Simulation summary

We ran LDA on a free-standing 2D crystal of Si₆As₅P (remark: doubtful: it includes the strain energy of another functional's geometry) and found that its mixing energy relative to isostructural SiP and SiAs sheets is 3.220 meV/atom. We ran HSE06 on a sheet of Si2AsP (remark: doubtful: it includes the strain energy of another functional's geometry) and found that its mixing energy relative to isostructural SiP and SiAs sheets is 4.601 meV/atom.